DFT results

| Formula | System | Functional | Result |
|---|---|---|---|
| cubic diamond (C) | v(C)–Mg(C) complex, charge -2, spin 1, about D3d symmetry, nucleus: C with 3 C at 1.50 Å and 1 Mg at 2.07 Å, with the most spin, mean of 6 alike | PBEsol on HSE06 geometries | isotropic ¹³C hyperfine coupling a 37.8 MHz; axial ¹³C hyperfine coupling b (A∥ = a + 2b) 13.0 MHz; net spin on the atom (in its Voronoi cell) 0.230 electrons |
| 3C-SiC | Mg(Si), 3C polytype, charge 0, spin 1, about C3v symmetry, nucleus: C with 4 Si at 1.88 to 1.89 Å, 2.92 Å from the atom with the most spin, mean of 3 alike | HSE06 | isotropic ¹³C hyperfine coupling a 3.70 MHz; axial ¹³C hyperfine coupling b (A∥ = a + 2b) 2.06 MHz; net spin on the atom (in its Voronoi cell) 0.035 electrons; net s spin on the atom (in its PAW sphere) 0.002 electrons; net p spin on the atom (in its PAW sphere) 0.021 electrons |